Computed values

* isolated Ir atom adsorbed at the B-type ledge of Pd(111) (triangular microfacet geometry): r²SCAN+rVV10 (remark: this method missed its lab check on metal adatoms; the adatom is metastable, as it's lower once it enters or rearranges the surface; the slab's magnetism may be an artefact) adsorption energy at the step's foot, from the free atom (negative if bound) -5.680 eV
* isolated In atom adsorbed at the B-type ledge of Pt(111) (triangular microfacet geometry): DFT (PBEsol) (remark: the same calculation in r2SCAN+rVV10 missed its lab check on metal adatoms) adsorption energy at the step's foot, from the free atom (negative if bound) -4.647 eV
* single Hf atom adsorbed at a close-packed step of Ir(100): RPBE (remark: the same calculation in r2SCAN+rVV10 missed its lab check on metal adatoms) adsorption energy at the step's foot, from the free atom (negative if bound) -8.463 eV
* a single Hf adatom at a B step (with a triangular microfacet) of Rh(111): r²SCAN+rVV10 (remark: this method missed its lab check on metal adatoms; the slab's magnetism may be an artefact) adsorption energy at the step's foot, from the free atom (negative if bound) -8.803 eV